| formula | symmetry | system | functional | result |
|---|---|---|---|---|
| Ca₄AsSbO | I4mm | -0.8% equibiaxial strain in (100) | DFT (LDA) | lowest optical-branch frequency at the BZ center (negative for an imaginary mode) 91.66 1/cm |
| Ti₂VC₃ | Immm | - | HISS | calculated band gap Eg 0.0 eV |
| Ga2Si2S3O3 | P1 | - | r²SCAN+D3(BJ)-ATM | hole effective mass (harmonic mean over directions) 1.528 m0 |
| Pd₂Ni₄ZnCd₅ | I4/mmm | - | DFT-HSE06 | formation energy per atom -0.2 eV per atom |